## AlPS4 in I222
PBE+D3(BJ) results
energy relative to the P-42c structure: 10.11 meV/atom